Computed values

r2SCAN+rVV10//rev-vdW-DF2 predicts that the reaction Ru(Me-amd)2(CO)* → Ru(Me-amd)(CO)* + Me-amd* on Ru(0001) (Me-amd: N,N'-dimethylacetamidinate) (remark: this method puts whole depositions too far uphill) has a reaction energy with each species adsorbed separately of -0.35 eV.
transition-state theory on optB88-vdW//r2SCAN+rVV10 (no better than guessing on published processes) gives the initial uptake of bis(cyclopentadienyl)dihydridomolybdenum with no inhibitor on bare TiN(100) versus amorphous Al2O3 with 7.2 OH per nm² (precursor partial pressure 10 Pa) (remark: r2SCAN+rVV10 missed its lab check on sticking probabilities; first steps on ideal surfaces, not a film's selectivity; one patch of a glass that a learned potential made; the limits are for a further step that takes 1 s or no time; the slab has a lower form; this approach missed its lab check on selectivity; uptake on TiN(100) may be too high) a lower end of the estimated range of log10 of the TiN(100) versus Al2O3 uptake-rate ratio at 150 °C of 0.0 and an upper limit of lg(R_TiN(100)/R_Al2O3) at T = 150 °C of 8.4.
DFT-PBEsol gives interstitial He in Rh (Fm-3m) (in the lowest form on its migration path) (remark: this method missed its lab check) a lowest principal value of the force dipole tensor (positive when it dilates the crystal) of 10.0 eV, a middle principal value of the elastic dipole tensor P_ij (positive = expands the crystal) of 13.9 eV and a highest principal component of the elastic dipole tensor, P_max (positive for expansion of the host) of 13.9 eV.
RPBE predicts that magnesium at the coincidence-lattice interface of copper (111) with the tantalum-terminated (0001) face of WC-type TaN (one impurity atom per 0.66 nm², near-coincidence match of 4:3 surface cells, in-plane rotation 30°, misfit accommodated by straining TaN -0.6% and -0.6%) (remark: the same calculation in r2SCAN missed its lab check; an idealized interface, with no sites tried inside the TaN; the conductor would break within itself first) has a Rice-Wang ΔW_sep per solute, solute retained on the cleaved Cu surface (< 0 embrittling) of -0.28 eV.
r2SCAN on r2SCAN+rVV10 geometries predicts that the reaction Si-N + HF → Si-F + H-N of one molecule with one Si-N bond in amorphous SiOCN (hydrogen content 11 at.%, cell composition Si40O40N18C10H14) (one representative scissile bond of 1.72 Å making angles of 118° and 118° at N, first shells: 2 O and 2 N around the attacked Si, 3 Si around the leaving N) (remark: barely checked against measurements; the glass is a bond-switching model; other bonds change too; probably about 0.2 eV too low, to judge by coupled cluster on molecules; the highest of 2 saddles; the attacked bond doesn't fully break) has an E(TS) − E(free molecule) − E(empty glass) of 1.52 eV and an activation energy E_a from the lowest-energy pre-reaction state at the bond of 1.68 eV.
RPBE//r2SCAN+rVV10 predicts that the removal of one surface atom as GeI2(g) on Ge(111) with top-site H termination (one H per top Ge atom) and 4.8 I per nm² substituted for H (A = 1.25 nm² per surface cell) (remark: not checked against measurements; an upper bound) has a removal energy of the most easily removed site found, with surface species providing any ligands of 1.75 eV.
r2SCAN with semicore states gives an O atom (bonded to 3 In and 1 Ga at 1.90 to 2.46 Å) in amorphous InGaZnO4 (cooled at 270 K/ps) (defect-free, quenched sample 6) (remark: such values missed their lab check; a learned potential made the glass) a C_Q (e²qQ/h) of ¹⁷O of 2.19 MHz.
DFT-r2SCAN gives a substitutional Mg atom in diamond cubic silicon (No. 227) (most stable configuration of each charge state) a P_min (q = -1, E_F at VBM), lowest principal value of the elastic dipole tensor P_ij (P > 0 for expansion) of 2.1 eV, a second-largest principal value of the elastic dipole tensor P_ij at q = -1 with the Fermi level at the valence band edge (positive sign for expansion) of 9.0 eV and a maximum principal elastic dipole, charge -1, E_F − E_VBM = 0 (positive for expansion) of 9.0 eV.
HSE06 on r2SCAN geometries gives an O atom (bonded to 2 In and 1 Zn; 3.53 Å from the defect) at an O vacancy (charge 0; the missing O was bonded to 2 In and 2 Zn; nearest metals In at 1.6 Å, Zn at 1.8 Å, Zn at 2.1 Å, In at 2.3 Å and Ga at 3.7 Å) in amorphous 5:1:6 indium-gallium-zinc oxide (remark: such values missed their lab check; a learned potential made the glass) a C_Q (e²qQ/h) of ¹⁷O of 4.91 MHz.
harmonic transition-state theory on r2SCAN+rVV10//rev-vdW-DF2 gives the MoO2Cl2* + SiCl3* → MoO2Cl* + SiCl4* step on the (110) surface of Mo3Si with Si termination (remark: the same calculation in rev-vdW-DF2 missed its lab check on barriers) a log10 of the forward reaction rate per site in s⁻¹ at unit coverages and 200 °C of -3.7, a log10 of the forward reaction rate per site in s⁻¹ at unit coverages and 300 °C of -0.8, a log10 of the forward reaction rate per site in s⁻¹ at unit coverages and 400 °C of 1.3 and a lg(k_rev/s⁻¹) at 300 °C, site-normalised, unit coverages of 6.1.
rev-vdW-DF2 predicts that the CH3C(C)(CH3)NH2/Mo(110) adsorption system (remark: this method missed its lab check) has a ΔE_form with CH4, NH3 and H2 gases as the energy reference of 1.64 eV.
r2SCAN+rVV10 gives the reaction SiCl2(g) + H* → SiHCl2* (insertion in a surface bond) at a surface Si atom on H-covered Si0.5Ge0.5(001)-2×1, coherently strained to Si (−2.0% in-plane strain) (lateral cell area of 2.36 nm²) (remark: one random arrangement of the alloy) a d(Si–Si) at the TS (bond formed) of 2.34 angstrom, a d(Si–H) at the TS (bond formed) of 1.66 angstrom, a R(Si-H) in the transition-state geometry, bond broken of 1.83 angstrom and a lower bound on the TS imaginary frequency of 340 cm^-1.